r²SCAN gives BaCo2O6 (P-31m) a theoretical electronic band gap of 0.00 eV.
GGA-PBEsol predicts that gamma′-AlNi$_3$ (Pm$\bar{3}$m) (-1% [001] uniaxial strain) has a theoretical electronic band gap of 0.00 eV. Experiment gives unstrained AlNi3 (Cu3Au type, Pm-3m) a band gap of 0 eV (a metal, no gap).
r²SCAN gives the zirconium bismuth antimonide Zr$_2$BiSb (R3m) ([0001] axis strained by -2.25%, remaining dimensions unchanged) a theoretical electronic band gap of 0.00 eV.
HSE predicts that AuPbSb (F-43m) has a theoretical electronic band gap of 0.00 eV.
DD-RSH-CAM+SOC predicts that LaAg$_5$Ba$_2$Se$_5$S (Cm) has a theoretical electronic band gap of 2.25 eV.
LDA gives Ta2WVS8 (Pmm2) a theoretical electronic band gap of 0.00 eV.
HSE06+D3(BJ) predicts that TiSn3S6Te2 (P3m1) has a theoretical electronic band gap of 0.00 eV.
HSE gives In2SnI4 (C2/m) (at 0.5 GPa) a theoretical electronic band gap of 1.49 eV.
HSE predicts that VCrBa$_2$SO$_5$ (I4mm) (same cell size and shape as Ba$_2$CrNbSO$_5$) has a theoretical electronic band gap of 1.48 eV.
HSE06+D3(BJ) predicts that LiAsCO (Cmcm) has a theoretical electronic band gap of 2.44 eV.
DD-r²SCANH gives the magnesium vanadium oxide MgV$_2$O$_6$ (C2/m) (-0.8% (001) biaxial strain) (remark: doubtful: this method may have relaxed the cell to another structure than the given one) a theoretical electronic band gap of 5.28 eV.
HSE predicts that SrAg2GaSi (I4mm) has a theoretical electronic band gap of 0.00 eV.
LDA predicts that BSe (R$\bar{3}$m) (biaxially strained by +1.6% in the (0001) plane, cell otherwise fixed) (remark: doubtful: a control may not isolate what it is meant to, or may not be quite as described) has a theoretical electronic band gap of 1.47 eV.
evGW0@r²SCAN predicts that Au$_2$GeSSe$_2$ (Cmc2$_1$) has a theoretical electronic band gap of 1.90 eV.
HSE predicts that the lithium indium oxide Li$_5$InO$_4$ (C2/m) has a theoretical electronic band gap of 3.27 eV.
HSE06+D3(BJ) predicts that ordered HgBr$_{0.25}$Cl$_{1.25}$I$_{0.5}$ (Fmm2) (remark: doubtful: it relaxed to a cell whose proportions differ from the given one's by over 8%) has a theoretical electronic band gap of 1.97 eV.